First-principles data

RPBE predicts that the Pd–vacancy pair (V_Co–Pd_Co) in hcp Co (at the energy minimum of the migration path) has an on-site magnetic moment of the solute of 0.3 μB and a defect-induced change in total magnetic moment of -2.1 μB. DFT (r2SCAN) gives the Mn–vacancy pair (V_Ag–Mn_Ag) in Ag (at the energy minimum of the migration path) an on-site magnetic moment of the solute of 4.4 μB and a defect-induced change in total magnetic moment of 4.7 μB.